N on the O site in m-HfO2 (oxygen site having 3 hafnium neighbours, mean distance 2.08 Å, excess of spin-up over spin-down worth 1 μB at charge +2 and 0 μB at charge +1, charge +2 relaxed to a metastable form) was studied in DFT-HSE06 (remark: one charge is never the lowest (negative U); the host also self-traps holes; such barriers missed their lab check, and real ones can be far lower), where its Marcus activation energy for hole capture by the defect in charge state +1 equals 0.01 eV.
Within DFT-r2SCAN, the Mn interstitial in Si (overall spin moment 4 μB when the defect charge is +1, 3 μB when it is 0) (remark: such barriers missed their lab check, and real ones can be far lower) is found to have a Marcus electron-capture barrier, q = +1 of 0.19 eV and a Marcus activation energy for hole capture by the defect in charge state 0 of 0.53 eV.